First-principles data

rhombohedral HfMg₂MnO₆ (space group R3, No. 146), at 300 kelvin by r²SCAN+U -> cubic anharmonic force as a percentage of the harmonic force at classical thermal displacements 14, 100 × τ_4ph⁻¹/τ_total⁻¹ for heat-carrying modes 3, tunnelling contribution as a percentage of thermal conductivity 3
monoclinic BiInS₃ (space group P2₁/m, No. 11), at 300 kelvin by r²SCAN+rVV10 -> cubic anharmonic force as a percentage of the harmonic force at classical thermal displacements 19, 100 × τ_4ph⁻¹/τ_total⁻¹ for heat-carrying modes 8, tunnelling contribution as a percentage of thermal conductivity 14
rhombohedral CrMn₃O₆ (space group R3̄, No. 148), at 600 kelvin by r²SCAN+U -> cubic anharmonic force as a percentage of the harmonic force at classical thermal displacements 20, 100 × τ_4ph⁻¹/τ_total⁻¹ for heat-carrying modes 13, tunnelling contribution as a percentage of thermal conductivity 24
orthorhombic barium monouranate (BaUO₄) (space group Pbcm, No. 57), at 600 kelvin by r²SCAN -> cubic anharmonic force as a percentage of the harmonic force at classical thermal displacements 22, 100 × τ_4ph⁻¹/τ_total⁻¹ for heat-carrying modes 19, tunnelling contribution as a percentage of thermal conductivity 29
rhombohedral AlGaSe₆Zn₃ (space group R3, No. 146), at 300 kelvin by r²SCAN -> cubic anharmonic force as a percentage of the harmonic force at classical thermal displacements 19, 100 × τ_4ph⁻¹/τ_total⁻¹ for heat-carrying modes 8, tunnelling contribution as a percentage of thermal conductivity 2
tetragonal BiO₆PtSc (space group P4₂nm, No. 102), at 600 kelvin by r²SCAN -> cubic anharmonic force as a percentage of the harmonic force at classical thermal displacements 19, 100 × τ_4ph⁻¹/τ_total⁻¹ for heat-carrying modes 12, tunnelling contribution as a percentage of thermal conductivity 7
tetragonal La₂N₆SrTa₂ (space group I4/mmm, No. 139), at 300 kelvin by r²SCAN -> cubic anharmonic force as a percentage of the harmonic force at classical thermal displacements 13, 100 × τ_4ph⁻¹/τ_total⁻¹ for heat-carrying modes 14, tunnelling contribution as a percentage of thermal conductivity 8
cubic AuCr₂Se₄ (space group Fd3̄m, No. 227), at 600 kelvin by r²SCAN -> cubic anharmonic force as a percentage of the harmonic force at classical thermal displacements 29, 100 × τ_4ph⁻¹/τ_total⁻¹ for heat-carrying modes 19, tunnelling contribution as a percentage of thermal conductivity 13